Simulation summary

W3RhB3 [Cmcm], W_Rh× defect, vs. pure elements, 42 atoms/cell / r2SCAN+SOC / energy of formation 1.22 eV
ordered GaAs0.375Sb0.625 [Amm2], V_Ga× defect (site 2 of 6), vs. pure elements, 32 atoms/cell / DFT (LDA) (remark: doubtful: it includes the strain energy of another functional's geometry) / energy of formation 2.53 eV
ordered In0.5Al0.5As0.5Sb0.5 [Pmmn], Al_Sb× defect, vs. pure elements, 32 atoms/cell / rVV10 (remark: doubtful: it includes the strain energy of another functional's geometry) / energy of formation -0.12 eV
ordered Mg0.5Cd0.5S0.75Te0.25 [Cmmm], V_Te× defect, vs. pure elements, 32 atoms/cell / mBEEF (remark: doubtful: it includes the strain energy of another functional's geometry) / energy of formation 1.01 eV
TiV5Sb2 [P-4m2], Sb_Ti× defect, vs. pure elements, 32 atoms/cell / DFT-PBEsol / energy of formation 2.53 eV
Nb3Ni5Sb5 [C2], Nb_i× defect, vs. pure elements, 26 atoms/cell / DFT-PBEsol / energy of formation 0.88 eV
Mg2Sc3Ni3 [P6_3/mcm], Sc_Mg× defect, vs. pure elements, 32 atoms/cell / PET-OMat-S (machine-learned potential) / energy of formation -0.22 eV
SnZnSe2 [P6_3mc], V_Sn× defect, vs. pure elements, 32 atoms/cell / PET-MAD-S 1.6+D3(BJ) (machine-learned potential) / energy of formation 2.03 eV
IrCuO4 [I4_1md], V_O× defect (next to 1 Cu and 2 Ir), vs. pure elements, 24 atoms/cell / DFT-r2SCAN / energy of formation 2.87 eV
CaLaCuTe3 [Cmcm], Cu_Te× defect (6-fold site), vs. pure elements, 36 atoms/cell / SevenNet-l3i5 (machine-learned potential) / energy of formation 2.92 eV
HgTl2F2 [I4/mmm], Hg_Tl× defect, vs. pure elements, 25 atoms/cell / r2SCAN-L (remark: doubtful: it includes the strain energy of another functional's geometry) / energy of formation 1.86 eV
La3IrAu [Cmcm], V_Ir× defect, vs. pure elements, 30 atoms/cell / SevenNet-l3i5 (machine-learned potential) / energy of formation 1.89 eV
Pd2In [C2/m], V_Pd× defect (next to 5 In and 7 Pd), supercell size: 36 atoms, chemical potential limit: Pd-rich / DFT-HSE06 (remark: doubtful: it includes the strain energy of another functional's geometry) / energy of formation 1.43 eV
CrZrCN [R3m], neutral H interstitial, 28-atom cell, from the pure elements / DFT-HSE06 (remark: not the ground state; doubtful: it includes the strain energy of another functional's geometry) / energy of formation 0.53 eV
Zr4NiSn [P4/mcc], V_Ni× defect, vs. pure elements, 24 atoms/cell / DFT-PBEsol / energy of formation 2.07 eV
IrNiCu2Al4 [Cmm2], Cu_Al× defect (site 2 of 3), vs. pure elements, 32 atoms/cell / PET-OMat-S (machine-learned potential) / energy of formation 0.57 eV
TiCu2Al [P4mm], neutral Ti vacancy (site 1 of 3), 48-atom cell, from the pure elements / MACE-MPA-0 (machine-learned potential) / energy of formation 1.72 eV
ordered Cd0.375Hg0.5Zn0.125Te [Pm], V_Te× defect (site 6 of 8), vs. pure elements, 32 atoms/cell / PET-MAD-S 1.6 (machine-learned potential) / energy of formation 1.96 eV
Rh2AgSe4 [I41/amd], neutral Rh-on-Ag antisite, 28-atom cell, from the pure elements / r2SCAN+rVV10 (remark: doubtful: it includes the strain energy of another functional's geometry) / energy of formation 0.02 eV
Cu6InSi [Pmm2], Si_Cu× defect (site 4 of 4), vs. pure elements, 32 atoms/cell / DFT-HSE06 (remark: doubtful: it includes the strain energy of another functional's geometry) / energy of formation 0.72 eV
ordered In0.5Al0.5P0.375As0.625 [Cm], In_Al× defect (next to 4 As), vs. pure elements, 32 atoms/cell / vdW-DF3-opt2 (remark: doubtful: it includes the strain energy of another functional's geometry) / energy of formation 0.87 eV
ordered Cd0.5Hg0.25Zn0.25S [P1], V_S× defect (next to 1 Cd, 2 Hg and 1 Zn), vs. pure elements, 32 atoms/cell / DFT-HSE06 (remark: doubtful: it includes the strain energy of another functional's geometry) / energy of formation 1.89 eV
Ge5Si [R32], neutral Si interstitial, 48-atom cell, Ge-rich / DFT-PBEsol / energy of formation 2.80 eV
ZrNbRh6 [P6_3/mmc], V_Zr× defect, vs. pure elements, 48 atoms/cell / DFT-PBEsol / energy of formation 5.49 eV